Calculations on diffusion of interstitial nickel in niobium monocarbide (Fm-3m, cubic) with r2SCAN yield a QTAIM charge of Ni in the ground-state configuration of 0.10 e, a magnetic moment of Ni in the lowest-energy state of 0 Bohr magnetons, a relaxation volume in the lowest-energy state of 14.2 Å^3, a d_min(Ni-C) in the lowest-energy configuration of 1.95 Å and a d_min(Ni-Nb) in the lowest-energy configuration of 2.27 Å. With r2SCAN, we obtain for diffusion of interstitial nickel in ditungsten nitride (I41/amd, tetragonal) a Bader charge on Ni at the saddle point of -0.17 e, a transition-state nickel magnetic moment of 0 Bohr magnetons, a saddle-point relaxation volume of 17.8 Å^3, a closest Ni-N contact in the saddle-point configuration of 2.03 Å and a closest Ni-W contact in the saddle-point configuration of 2.16 Å.